DFT results

When SnSi2Ge3 (I-4m2) (+3% biaxial strain in the (001) plane, other dimensions held) is calculated with GFN1-xTB (tight binding), the strain energy per atom is 20.38 meV atom⁻¹ and the avg. in-plane stress (+ = tension) is 4.069 GPa.

We ran PET-OMat-S (machine-learned potential) on FeNi<sub>2</sub>TeO<sub>6</sub> (R3) ((0001) plane strained biaxially by +2%, remaining dimensions unchanged) (remark: not the ground state) and found that its strain energy per atom is 10.02 meV atom⁻¹ and its avg. in-plane stress (+ = tension) is 6.945 GPa.